HfTiS4 (space group P2/m) by r2SCAN+rVV10 => volume per atom 20.8 A^3/atom
InAg₅Y₆ (space group Cmmm, No. 65) by r2SCAN => volume per atom 24.4 A^3/atom
YCeLa₂N₄ (space group P2/m, No. 10) by r2SCAN => volume per atom 16.8 A^3/atom
Ga₄Pt₂MgSr (space group Amm2, No. 38) by r2SCAN => volume per atom 18.9 A^3/atom
C₉H₁₃NO₆S (space group P2₁, No. 4) by r2SCAN+rVV10 => volume per atom 9.2 A^3/atom
SnTlNaBr₆ (space group P3̄1c, No. 163) by r2SCAN+rVV10 => volume per atom 34.1 A^3/atom
KCuFeSe2 (space group I-4m2) by r2SCAN => volume per atom 22.3 A^3/atom
WVCeKO₆ (space group Cm, No. 8) by r2SCAN+U => volume per atom 12.3 A^3/atom